First-principles data

crystal  case  method  remark  result
amorphous SiO2 with 4.1 OH per 100 Å² of surface  reaction O-H* + HfCp(NMe2)3 → O-Hf(C5H5)(NMe2)2* + HNMe2 (HfCp(NMe2)3 = (cyclopentadienyl)tris(dimethylamido)hafnium) at a full inhibitor layer of (dimethylamino)dimethyl(octyl)silane (bound by SiMe2(nOct)(NMe2) + H* → SiC10H23* + C2H7N; 2.8 per nm²), less one molecule per cell,, surface cell area 1.45 nm²  optB88-vdW//r2SCAN+rVV10  not checked against measurements; one patch of a glass that a learned potential made; the reference layer relaxed to a lower form; the slab has a lower form  reaction energy (from the separated reactants to the adsorbed products) -0.77 eV
pristine Ru(0001)  reaction Ru(acac)2(CO)2 → Ru(acac)2(CO)* + CO* (Ru(acac)2(CO)2 = bis(acetylacetonato)dicarbonylruthenium) at a full inhibitor layer of acetic acid (bound by AcOH → C2H3O2* + ½ H2; 7.6 per nm²), surface cell area 1.57 nm²  rev-vdW-DF2//r2SCAN+rVV10  not checked against measurements; from a constrained structure, not a true saddle; its electronic state is in doubt; the inhibitors move aside, over an unknown barrier  transition-state energy (relative to the separated reactants) 5.88 eV; activation barrier (from the adsorbed state) 6.31 eV; shift of the transition-state energy by the inhibitor (inhibited less uninhibited surface, each at its best site) 8.88 eV
Si0.5Ge0.5(100) carrying OH on the Si and H on the Ge of each dimer, alternately on either side of the row  bis(ethylcyclopentadienyl)ruthenium adsorbed on a full inhibitor layer of (dimethylamino)trimethylsilane (bound by SiMe3(NMe2) + H* → SiC3H9* + C2H7N; 3.3 per nm²), 1.22 nm² supercell, gas pressure 10 Pa  transition-state theory on HSE06-D3(BJ)//r2SCAN+rVV10  not checked against measurements; one random arrangement of the alloy; with estimated vibrations  log10 of the equilibrium fractional coverage by the intact molecule, ignoring reactions (250 °C) -9.6
pristine TiN(100)  reaction RuO4 → RuO3* + O* at a full inhibitor layer of iodoethane (bound by EtI → C2H5* + I*; 1.7 per nm²), less one molecule per cell,, 1.78 nm² supercell, gas pressure 10 Pa  transition-state theory on rev-vdW-DF2//r2SCAN+rVV10  not checked against measurements; from a constrained structure, not a true saddle; its electronic state is in doubt; no saddle was found; with estimated vibrations  log10 of the reaction probability per collision (250 °C) 0.0
monoclinic HfO2(001) after amination to coverages of 3.8 nm⁻² bridging NH2 and 3.8 nm⁻² bridging OH  reaction [C6H6N]* + HfCl4 → Cl* + [C6H6N]HfCl3 at a full inhibitor layer of aniline (bound by aniline + NH2* → C6H6N* + NH3; 3.8 per nm²), surface cell area 1.06 nm²  ωB97M-V//r2SCAN+rVV10  not checked against measurements; in the adsorbed product the ligand only bridges to the surface; the slab has a lower form  reaction energy (from the separated reactants to the adsorbed products) -0.86 eV
bare Cu(111)  reaction [C3H2N2]H* + HfCl4 → [C3H2N2]HfCl3* + HCl at a full inhibitor layer of imidazole (bound by imidazole → C3H3N2* + ½ H2; 6.1 per nm²), less one molecule per cell,, 1.48 nm² cell  optB88-vdW//r2SCAN+rVV10  not checked against measurements  transition-state energy (relative to the separated reactants) 0.87 eV; activation barrier (from the adsorbed state) 1.81 eV; reaction energy (from the separated reactants to the separated products) 1.04 eV
bare W(110)  reaction SiH3(NiPr2) → SiH2(NiPr2)* + H* (SiH3(NiPr2) = (diisopropylamino)silane) at a full inhibitor layer of aniline (bound by aniline → C6H6N* + ½ H2; 2.7 per nm²), 1.48 nm² cell, gas at 10 Pa  transition-state theory on rev-vdW-DF2//r2SCAN+rVV10  not checked against measurements; a higher saddle may lie on the way; an unconfirmed saddle; assumes that the H is carried off; with estimated vibrations  log10 of the net rate per site in s⁻¹, ignoring competing reactions (150 °C) 4.3; log10 of the net rate per site in s⁻¹, ignoring competing reactions (250 °C) 4.3; log10 of the net rate per site in s⁻¹, ignoring competing reactions (350 °C) 4.3
a-Si3N4 slab terminated by NH2 (4.3 nm⁻²) and NH (4.3 nm⁻²)  reaction Ru(acac)2(CO)2 → Ru(acac)2(CO)* + CO (Ru(acac)2(CO)2 = bis(acetylacetonato)dicarbonylruthenium), surface cell area 2.33 nm²  HSE06-D3(BJ)//r2SCAN+rVV10  r2SCAN+rVV10 missed its lab check on barriers; its edge-sharing tetrahedra may be unusually reactive; one patch of a glass that a learned potential made; the saddle may be that of another motion; the slab has a lower form  activation barrier (from the adsorbed state) 1.75 eV; transition-state energy (relative to the separated reactants) 0.60 eV
bare W(110) versus GaN(0001), with OH on three in four of the top Ga atoms and H2O on the rest  initial uptake of tetrakis(dimethylamido)hafnium with no inhibitor, precursor at 10 Pa  transition-state theory on rev-vdW-DF2//r2SCAN+rVV10 (no better than guessing on published processes)  this method missed its lab check on sticking probabilities; first steps on ideal surfaces, not a film's selectivity; the slab has a lower form; this approach missed its lab check on selectivity; uptake on GaN may be too low; uptake on W(110) may be too high  log10 of the uptake rate on W(110) over that on GaN (150 °C) 4.6; log10 of the uptake rate on W(110) over that on GaN (250 °C) 5.6; log10 of the uptake rate on W(110) over that on GaN (350 °C) 6.3
amorphous MoO3 with 4.1 OH per nm² (a model of molybdenum's native oxide), carrying the product of O-H* + Ru(dmpd)2 → O-Ru(dmpd)* + Hdmpd  reaction Ru(dmpd)* + H2 → RuH(dmpd)* + H* (with that H on an atom that held the fragment), surface cell area 1.46 nm²  optB88-vdW//r2SCAN+rVV10  not checked against measurements; from a constrained structure, not a true saddle; one patch of a glass that a learned potential made; the precursor's own reaction is doubtful  activation barrier (from the adsorbed state) 1.09 eV; transition-state energy (relative to the separated reactants) 0.93 eV
bare Cu(111) versus hydroxylated monoclinic ZrO2(-111), with 4.5 bridging OH per nm²  initial uptake of (cyclopentadienyl)trimethoxohafnium with no inhibitor, p_precursor = 10 Pa  transition-state theory on rev-vdW-DF2//r2SCAN+rVV10 (no better than guessing on published processes)  this method missed its lab check on sticking probabilities; first steps on ideal surfaces, not a film's selectivity; the limits are for a further step that takes 1 s or no time; this approach missed its lab check on selectivity; uptake on ZrO2 may be too high  lower limit of log10 of the uptake rate on Cu(111) over that on ZrO2 (350 °C) -8.5